1. monoclinic SrPdIn intermetallic (space group C2/m, no. 12): r2SCAN meta-GGA color coordinate L* 82, redness (a*) 0.00, yellowness (b*) 14, colour coordinate C* (CIELAB) 14
2. La2Ag3In (space group Fmmm): r2SCAN meta-GGA plasma frequency 3.40 eV, root mean square (RMS) electron velocity on the Fermi surface 3.87 ×10⁵ m/s, product of resistivity and mean free path 18.1 ×10⁻¹⁶ Ω m², ωp,min 3.30 eV, maximum Drude plasma frequency 3.48 eV, resistivity × MFP along the best axis 17.6 ×10⁻¹⁶ Ω m²
3. Na6Br5Cl (space group C2/m): r2SCAN+rVV10 avg. Bader vol. (Na) 9.4 Å³, avg. Bader vol. (Br) 41.3 Å³, avg. Bader vol. (Cl) 36.5 Å³
4. monoclinic sodium chromium protactinium selenide Na3Cr2PaSe6 (space group C2/m, no. 12): r2SCAN meta-GGA Cr 3d projected DOS at the Fermi level (states/eV per Cr atom) 0.63, Pa 6d projected DOS at the Fermi level (states/eV per Pa atom) 0.063, Pa 5f projected DOS at the Fermi level (states/eV per Pa atom) 0.96, Se 4p projected DOS at the Fermi level (states/eV per Se atom) 0.12
5. triclinic cesium silver manganese bromide CsAg2MnBr8 (space group P-1, no. 2): r2SCAN+U+rVV10 shortest Ag–Br bond length 2.56 Å, shortest Mn–Br bond length 2.65 Å, distance between nearest bromine atoms 2.73 Å, shortest Cs–Br bond length 3.68 Å
6. Ba4YPu3O12 (space group P-1): r2SCAN+U avg. Bader vol. (Ba) 24.1 Å³, avg. Bader vol. (Y) 12.2 Å³, avg. Bader vol. (Pu) 15.2 Å³, avg. Bader vol. (O) 14.9 Å³
7. Y5Al (space group P4/mmm): r2SCAN meta-GGA mean Bader charge on yttrium atoms 0.43 e, mean Bader charge on aluminum atoms -1.76 e
8. triclinic CsCu(SO4)2 (space group P-1, no. 2): r2SCAN shifted to the HSE06 gap computed blueshift of the absorption onset from the bandgap 0.04 eV, direct absorption edge (α = 10 μm⁻¹) 2.38 eV, direct optical absorption coefficient α at λ = 589 nm 0.00 per μm, ideal solar cell efficiency for a 0.5 μm thick absorber with direct absorption only 17.3 %